First-principles data

gas-phase reaction SnMe(NH2)3 → SnMe(NH2)2 + NH2
functional: a collision-limit estimate on PBE0-D3(BJ)
remark: not checked against measurements
log10 of an upper bound on the high-pressure rate constant in s⁻¹ at 200 °C: -14.0
log10 of an upper bound on the high-pressure rate constant in s⁻¹ at 300 °C: -8.3
log10 of an upper bound on the high-pressure rate constant in s⁻¹ at 400 °C: -4.4